Formula  Symmetry  Case  Theory  Remark  Result
BaIn2(P2O7)2  C2/c  -  r²SCAN  -  mean phonon frequency (Ba) 78 cm-1; mean phonon frequency (In) 175 cm-1; mean phonon frequency (P) 646 cm-1; mean phonon frequency (O) 515 cm-1
Mg$_{2}$(BO$_{3}$)F  Pnma, no. 62  free holes  r2SCAN with spin–orbit coupling  The holes are so heavy that they may hop rather than move in bands, which the calculation assumes  Seebeck coefficient at 900 K (doping 1e+18 per cm³) 864 μV/K; Seebeck coefficient at 900 K (doping 1e+19 per cm³) 666 μV/K; Seebeck coefficient at 900 K (doping 1e+20 per cm³) 467 μV/K; Seebeck coefficient at 900 K (doping 1e+21 per cm³) 267 μV/K
BaIr$_{2}$O$_{6}$  R3, no. 146  -  r²SCAN  -  mean on site force constant (Ba) 84 N/m; mean on site force constant (Ir) 625 N/m; mean on site force constant (O) 214 N/m
Sc2S3  P-1  -  r2SCAN with spin–orbit coupling  -  undoped Seebeck coefficient with scattering by density of states (900 K) 501 μV/K
BiSc$_{3}$Te$_{2}$  I4/mmm, no. 139  -  r²SCAN  -  superconducting temperature at other mu star (0.10) 2.4 K; superconducting temperature at other mu star (0.16) 0.90 K
YSb3S6  P21/m  at 300 K  r2SCAN+rVV10  -  frequency below which heat is carried (50%) 36 cm-1; frequency below which heat is carried (90%) 104 cm-1
stannite-type CuZn$_{2}$GaS$_{4}$  -  -  r²SCAN  -  highest phonon frequency 379 cm-1; highest longitudinal phonon frequency at gamma 379 cm-1; mean phonon frequency 216 cm-1; Debye temperature of the mean phonon frequency 415 K; widest phonon gap 61 cm-1; zero point energy 40.2 meV/atom
BeZnSi2P4  I-4  -  r2SCAN with spin–orbit coupling  -  undoped conductivity over relaxation time (900 K) 0.0011 ×10¹⁸ per Ω m s